Computed values

formula  symmetry  case  functional  remark  result
Al3LuC3  P63/mmc  Mg_Lu  a hydrogen-like model (on r²SCAN's band mass)  a hydrogen-like estimate  acceptor transition level relative to the valence band maximum 0.00 eV; deepest defect transition level, from the nearer of the VBM and CBM 0.00 eV
Bi$_4$O$_4$Se$_3$  Amm2  bismuth-site aluminum  r²SCAN, against HSE06's band edges  -  acceptor transition level relative to the valence band maximum 0.79 eV; deepest defect transition level, from the nearer of the VBM and CBM 0.44 eV
pyrochlore scandium pyrosilicate  -  Al_Si  r²SCAN, against HSE06's band edges  -  acceptor transition level relative to the valence band maximum 0.80 eV; deepest defect transition level, from the nearer of the VBM and CBM 0.80 eV; photon energy ħω_max at the maximum of the defect emission band 3.69 eV; classical carrier capture barrier ΔEb 2.86 eV
stannite SnHgCu2S4  -  F_i  a hydrogen-like model (on r²SCAN's band mass)  a hydrogen-like estimate  acceptor transition level relative to the valence band maximum 0.03 eV; deepest defect transition level, from the nearer of the VBM and CBM 0.03 eV